First-principles data

At the PBE level, elemental silver (Ag) [C2/m] shows an average nearest-neighbor distance at the 10-coordinate Ag site of 2.930 Å.